DFT results

Compound & Symmetry & Case & Functional & Remark & Result \\
\hline
Tl3TaS3Se & R3m & Cd substituting for Tl, 1 in 12 & r²SCAN & - & total spin magnetic moment of the cell 1 Bohr magnetons; largest atomic spin magnetic moment 0.280 Bohr magnetons \\
Sb2Te5 & - & neutral antimony-on-tellurium antisite defect (4-fold site) in a sheet, simulation box of 35 atoms & HSE06 & doubtful & total spin magnetic moment of the cell 1 Bohr magnetons \\
Ga2Al2PAs3 & Cm, monoclinic & neutral vacant arsenic site (site 4 of 4), simulation box of 32 atoms & r²SCAN & doubtful & total spin magnetic moment of the cell 0.333 Bohr magnetons; largest atomic spin magnetic moment 0.045 Bohr magnetons \\
PdSi3P4 & I-42m, tetragonal & neutral vacant phosphorus site, simulation box of 32 atoms & TASK & doubtful & total spin magnetic moment of the cell 0.185 Bohr magnetons; largest atomic spin magnetic moment 0.033 Bohr magnetons \\
Ga6AlP5As2 & Cm, monoclinic & neutral vacant arsenic site (site 1 of 2), simulation box of 42 atoms & r2SCAN+D3(BJ)-ATM & - & total spin magnetic moment of the cell 1 Bohr magnetons; largest atomic spin magnetic moment 0.187 Bohr magnetons \\
InGa3TeSe3 & P1, triclinic & phosphorus incorporated on the selenium sublattice (site 6 of 6), 1 of 12 replaced & HSE06+D3(BJ) & doubtful & total spin magnetic moment of the cell 0.500 Bohr magnetons; largest atomic spin magnetic moment 0.151 Bohr magnetons \\
LaY3O6 (lanthanum yttrium oxide) & R3, rhombohedral & strontium incorporated on the lanthanum sublattice, 1 of 4 replaced & r2SCAN+D3(BJ) & - & total spin magnetic moment of the cell 1 Bohr magnetons; largest atomic spin magnetic moment 0.082 Bohr magnetons \\
ilmenite NiTiO3 & R-3, rhombohedral & arsenic incorporated on the nickel sublattice, 1 of 8 replaced & PBEsol & not the ground state & total spin magnetic moment of the cell 13 Bohr magnetons; largest atomic spin magnetic moment 1.454 Bohr magnetons \\